Calculated properties

1. tetragonal CdLaZnIn2 (I4mm): GGA-PBEsol resistivity at 300 K 21.4 μΩ cm
2. PdCuS2 (Pmna), on the lattice of PtCuS2: r²SCAN resistivity at 300 K 31.2 μΩ cm
3. Pt<sub>5</sub>AuIn<sub>2</sub> (I4/mmm, no. 139): r²SCAN resistivity at 300 K 20.2 μΩ cm
4. ordered Ba<sub>0.5</sub>Sr<sub>0.5</sub>CuSi (P-3m1, no. 164): GGA-PBEsol resistivity at 300 K 27.0 μΩ cm
5. ZrPt<sub>7</sub> (Fm-3m, no. 225): r²SCAN resistivity at 300 K 17.0 μΩ cm
6. ordered TiIn<sub>0.5</sub>Al<sub>0.5</sub> (P4/mmm, no. 123): GGA-PBEsol resistivity at 300 K 20.9 μΩ cm
7. Mg<sub>2</sub>Rh<sub>4</sub>GaSi (P4/mmm, no. 123): GGA-PBEsol resistivity at 300 K 4.1 μΩ cm
8. NbIrCu4 (F-43m): GGA-PBEsol (remark: doubtful) resistivity at 300 K 27.1 μΩ cm
9. Ni6Ge2Si (P-62m), -1% biaxial strain in the (0001) plane: GGA-PBEsol resistivity at 300 K 19.0 μΩ cm
10. IrRh (I41/amd): r²SCAN resistivity at 300 K 6.6 μΩ cm
11. W (Im-3m), +1.5% uniaxial strain along [110]: r²SCAN resistivity at 300 K 5.2 μΩ cm [expt.: unstrained W (Im-3m): resistivity = 5.5 μΩ cm (bulk value)]
12. TiTaWAg (P4mm, no. 99), in the TiTaWRu lattice: GGA-PBEsol resistivity at 300 K 29.0 μΩ cm
13. Hf<sub>2</sub>C (P-3m1, no. 164): r²SCAN resistivity at 300 K 25.9 μΩ cm
14. NbWMoC<sub>3</sub> (Cm, no. 8): r²SCAN resistivity at 300 K 28.9 μΩ cm
15. HfV4W (F-43m): r²SCAN (remark: doubtful) resistivity at 300 K 159.5 μΩ cm
16. ZrAg<sub>2</sub>In<sub>4</sub> (P4/mmm, no. 123): GGA-PBEsol resistivity at 300 K 16.4 μΩ cm
17. Sc<sub>2</sub>CuSi<sub>2</sub> (P4/mbm, no. 127): GGA-PBEsol resistivity at 300 K 36.8 μΩ cm
18. TiPdAg2 (Pmmn): GGA-PBEsol resistivity at 300 K 26.5 μΩ cm
19. LaCuGe (P-6m2): r²SCAN resistivity at 300 K 73.9 μΩ cm
20. TiTaW<sub>2</sub>Si<sub>2</sub> (Fmm2, no. 42): r²SCAN resistivity at 300 K 48.2 μΩ cm
21. ScMoSnN (P6<sub>3</sub>mc, no. 186): GGA-PBEsol resistivity at 300 K 27.4 μΩ cm
22. SrAg (Pm-3m, no. 221): r²SCAN resistivity at 300 K 13.9 μΩ cm
23. Y<sub>3</sub>O (R-3c, no. 167): GGA-PBEsol resistivity at 300 K 63.3 μΩ cm
24. BaAuSi (P6<sub>3</sub>/mmc, no. 194): GGA-PBEsol resistivity at 300 K 35.6 μΩ cm